First-principles data

Task: estimate the LDA result for AlZnNiZr (P-3m1).
Answer: average DOS within approximately ±0.2 eV of the Fermi level 0.463 states/eV per atom

Q: What does r2SCAN-L give for TiMo7 (Im-3m)?
A: The average DOS within approximately ±0.2 eV of the Fermi level is 0.512 states/eV per atom.

Task: estimate the rVV10 result for hafnium(IV) telluride (R-3m).
Answer: average DOS within approximately ±0.2 eV of the Fermi level 0.247 states/eV per atom and Fermi velocity averaged over the Fermi surface 4.363 10⁵ m/s

Task: estimate the vdW-DF-C09 result for Mo2VNb (Fm-3m).
Answer: average DOS within approximately ±0.2 eV of the Fermi level 0.664 states/eV per atom and Fermi velocity averaged over the Fermi surface 6.851 10⁵ m/s

Q: What does HSE06 give for VCdAg2Te4 (I-42m)?
A: The average DOS within approximately ±0.2 eV of the Fermi level is 0.288 states/eV per atom, the spin polarization ratio near the Fermi energy is 61.92 % and the largest single-site spin moment (m_max) is 2.009 μB.

Q: What does r2SCAN+SOC give for Ir3Os (Cmmm)?
A: The average DOS within approximately ±0.2 eV of the Fermi level is 0.809 states/eV per atom and the Fermi velocity averaged over the Fermi surface is 6.444 10⁵ m/s.

Q: What does r2SCAN+rVV10 give for Rh3Sn (P63/mmc) (on the lattice of Ni3Sn) (remark: doubtful)?
A: The average DOS within approximately ±0.2 eV of the Fermi level is 0.655 states/eV per atom.

Task: estimate the r²SCAN result for rhombohedral elemental bismuth (R-3m) (+1.6% (11-20) biaxial strain).
Answer: average DOS within approximately ±0.2 eV of the Fermi level 0.082 states/eV per atom, ΔE vs. the undeformed cell 2.845 meV atom⁻¹ and mean biaxial stress (tension positive) 0.782 GPa